DFT results

We ran HSE06 at r2SCAN's lattice on Y on Ti's site next to interstitial H in anatase TiO2 in I41/amd (charge 0, C1 but nearly Cs symmetry, local vibrational mode: the 2nd highest of 2, a bend or wag of H across its bond to O) and found that its ν_harm is 962 1/cm.
When the band of the O-H stretch of OH bonded to Hf (the highest in wavenumber of 3 such; one mode per cell) at the reacting site before the step Hf-O-H* + AlMe3 → Hf-O-AlMe2* + CH4 (earlier: HfCl4 binds at O-H and loses Cl as HCl, then H2O replaces the grafted group's Cl with OH, releasing HCl (three times)) on SiO2(101) (α-cristobalite, 4.9 single silanols/nm²) (lateral cell size 1.6 nm²) is calculated with r2SCAN+rVV10 (remark: such values missed their lab check in r2SCAN+rVV10), the ν̃_harm is 3928 1/cm, the anharmonic wavenumber ν̃_anh (Morse approximation) is 3743 1/cm and the harmonic frequency with H replaced by D is 2864 1/cm.